Q: What does DFT-r2SCAN give for MoTa3C2 [P3m1, #156]?
A: The lattice constant a is 3.103 Å and the lattice constant c is 9.711 Å.

Q: What does DFT-HSE06 give for Pb2AlNbO6 [Fm-3m]?
A: The lattice constant a is 7.829 Å.

Q: What does DFT-r2SCAN give for Sr2AuAg3Al4 [C222]?
A: The lattice constant a is 6.290 Å, the lattice constant b is 6.311 Å and the lattice constant c is 10.99 Å.

Task: estimate the r2SCAN+rVV10 result for the Re_Si defect in CdI2-type SiS2 (site fraction 1/24).
Answer: lattice constant a 3.292 Å, lattice constant c 5.881 Å, mean distance from the doped site to its 6 nearest neighbours 2.388 Å and change in volume per atom 0.516 %

Q: What does DFT-r2SCAN give for WYN3 [C2/c, #15]?
A: The lattice constant a is 11.01 Å, the lattice constant b is 9.484 Å, the lattice constant c is 6.244 Å, the density is 6.878 g/cm³, the mean distance to the nearest neighbour is 1.925 Å and the β of the conventional cell is 111.2 °.

Q: What does DFT-r2SCAN give for a substitutional Rb impurity at the K site in CsKSb3 [Fmmm] (1 out of 6)?
A: The lattice constant a is 9.292 Å, the lattice constant b is 10.99 Å, the lattice constant c is 17.68 Å, the mean distance from the doped site to its 10 nearest neighbours is 3.884 Å and the change in volume per atom is 0.842 %.

Q: What does DFT-r2SCAN give for Ru8Nb3TaTi4 [R-3m, #166]?
A: The lattice constant a is 4.402 Å and the lattice constant c is 43.20 Å.

Task: estimate the DFT-HSE06 result for TlCs2As [Amm2, #38].
Answer: lattice constant a 4.465 Å, lattice constant b 5.744 Å, lattice constant c 14.02 Å, density 5.035 g/cm³, mean distance to the nearest neighbour 3.317 Å and shortest distance between two atoms 2.797 Å

Q: What does DFT-r2SCAN give for Ir substituting for Si in SiC2N4 [Pn-3m] (1 in 8)?
A: The lattice constant a is 6.703 Å, the mean distance from the doped site to its 4 nearest neighbours is 1.901 Å and the change in volume per atom is 2.796 %.

Q: What does DFT-r2SCAN give for Al substituting for Ge in SrMn2Ge2 [I4/mmm] (1 in 10)?
A: The lattice constant a is 4.337 Å, the lattice constant c is 11.18 Å, the mean distance from the doped site to its 4 nearest neighbours is 2.608 Å and the change in volume per atom is 0.529 %.

Task: estimate the DFT-PBEsol result for Mn3Ga4 [R-3m].
Answer: lattice constant a 4.161 Å, lattice constant c 19.50 Å, density 7.561 g/cm³, mean distance to the nearest neighbour 2.471 Å and shortest distance between two atoms 2.429 Å

Task: estimate the DFT-PBEsol result for the Cu_Mn defect in WMnO4 [P-1, #2] (site fraction 1/6).
Answer: lattice constant a 4.689 Å, lattice constant b 5.556 Å, lattice constant c 5.553 Å, mean distance from the doped site to its 6 nearest neighbours 2.147 Å and change in volume per atom -0.325 %

Task: estimate the DFT-r2SCAN result for Ga4AlP4Sb [Cm].
Answer: lattice constant a 6.836 Å, lattice constant b 3.959 Å, lattice constant c 16.31 Å, density 4.190 g/cm³, mean distance to the nearest neighbour 2.381 Å and mean distance from Ga to its 4 nearest neighbours 2.432 Å

Q: What does DFT-PBEsol give for BiTeS [C2/m, #12]?
A: The lattice constant a is 14.78 Å, the lattice constant b is 4.262 Å, the density is 6.916 g/cm³, the β of the conventional cell is 93.26 ° and the shortest distance between two atoms is 2.691 Å.

Q: What does DFT-r2SCAN give for the Rh_Al defect (next to 1 N) in Al6C3N2 [R-3m, #166] (site fraction 1/24)?
A: The lattice constant a is 3.265 Å, the lattice constant c is 40.17 Å, the mean distance from the doped site to its nearest neighbour is 2.041 Å and the change in volume per atom is 0.310 %.

Q: What does DFT-r2SCAN give for the Br_O defect (3-fold site) in orthorhombic CuSrO2 (site fraction 1/16)?
A: The lattice constant a is 3.623 Å, the lattice constant b is 16.26 Å, the lattice constant c is 4.108 Å, the mean distance from the doped site to its 3 nearest neighbours is 2.230 Å and the change in volume per atom is 6.169 %.

Q: What does DFT-r2SCAN give for TaNb7N5 [Amm2]?
A: The lattice constant a is 6.135 Å, the lattice constant b is 6.109 Å and the lattice constant c is 8.786 Å.

Task: estimate the DFT-r2SCAN result for AlCuZr [P31m, #157].
Answer: lattice constant a 6.574 Å and lattice constant c 3.967 Å

Task: estimate the DFT-r2SCAN result for the Ag_Mg defect in Fe4TiMg [F-43m, #216] (site fraction 1/4) (remark: doubtful).
Answer: lattice constant a 6.887 Å, mean distance from the doped site to its 16 nearest neighbours 2.905 Å and change in volume per atom -0.052 %

Task: estimate the DFT-HSE06 result for CaLi2Br4 [C2/m, #12].
Answer: lattice constant a 13.87 Å, lattice constant b 4.312 Å and lattice constant c 7.089 Å

Task: estimate the DFT-PBEsol result for Ni substituting for Co (next to 6 Co, 1 Ga and 6 Ge) in Co4GaGe3 [R3] (1 in 16).
Answer: lattice constant a 6.434 Å, lattice constant c 7.996 Å, mean distance from the doped site to its 13 nearest neighbours 2.618 Å and change in volume per atom 0.148 %

Q: What does DFT-r2SCAN give for NiIr2Ca2 [Immm, #71]?
A: The lattice constant a is 4.377 Å, the lattice constant b is 4.985 Å, the lattice constant c is 9.052 Å, the density is 8.799 g/cm³, the mean distance to the nearest neighbour is 2.706 Å and the shortest distance between two atoms is 2.456 Å.

Task: estimate the DFT-r2SCAN result for the In_Si defect (5-fold site) in Zn4Ca2GeSi3 [C222, #21] (site fraction 1/9).
Answer: lattice constant a 5.939 Å, lattice constant b 5.935 Å, lattice constant c 10.57 Å, mean distance from the doped site to its 5 nearest neighbours 2.648 Å and change in volume per atom 1.999 %

Q: What does DFT-PBEsol give for D019 GaFe3?
A: The lattice constant a is 5.094 Å and the lattice constant c is 4.110 Å.

Q: What does DFT-r2SCAN give for ZnPtBa [P63/mmc, #194]?
A: The lattice constant a is 4.430 Å and the lattice constant c is 9.204 Å.

Q: What does DFT-r2SCAN give for the Sn_As defect in Nb3AsTe3 [P63/m, #176] (site fraction 1/6)?
A: The lattice constant a is 10.52 Å, the lattice constant c is 3.618 Å, the mean distance from the doped site to its 6 nearest neighbours is 2.823 Å and the change in volume per atom is 1.458 %.

Q: What does DFT-r2SCAN give for the Mn_Pt defect in Cr3Si-type PtNb3 (site fraction 1/8)?
A: The lattice constant a is 5.160 Å, the mean distance from the doped site to its 12 nearest neighbours is 2.832 Å and the change in volume per atom is -0.642 %.

Task: estimate the DFT-r2SCAN result for the Zr_Sr defect (site 1 of 2) in ZnIrSr2 [R3m, #160] (site fraction 1/14).
Answer: lattice constant a 4.337 Å, lattice constant c 23.72 Å, mean distance from the doped site to its 6 nearest neighbours 2.797 Å and change in volume per atom -1.642 %

Q: What does DFT-r2SCAN give for Zn2BaSi2O7 [Cmcm, #63]?
A: The lattice constant a is 12.97 Å, the lattice constant b is 7.852 Å, the lattice constant c is 6.625 Å, the density is 4.294 g/cm³, the mean distance to the nearest neighbour is 1.764 Å and the mean distance from Si to its 4 nearest neighbours is 1.634 Å.

Task: estimate the DFT-HSE06 result for ordered Cd0.5Hg0.5O [R-3m, #166].
Answer: lattice constant a 3.531 Å, lattice constant c 18.71 Å, density 8.505 g/cm³, mean distance to the nearest neighbour 2.069 Å and shortest distance between two atoms 1.980 Å

Q: What does DFT-r2SCAN give for the Li_Pd defect in GaInPd4Nb2 [Pmmm, #47] (site fraction 1/16)?
A: The lattice constant a is 2.909 Å, the lattice constant b is 5.832 Å, the lattice constant c is 7.553 Å, the mean distance from the doped site to its 12 nearest neighbours is 2.834 Å and the change in volume per atom is -0.125 %.

Task: estimate the DFT-r2SCAN result for the Ga_Ge defect (next to 5 Ge, 1 Ta and 4 Ti) in TaTi2Ge6 [C222, #21] (site fraction 1/24).
Answer: lattice constant a 4.934 Å, lattice constant b 8.522 Å, lattice constant c 6.781 Å, mean distance from the doped site to its 10 nearest neighbours 2.774 Å and change in volume per atom 0.142 %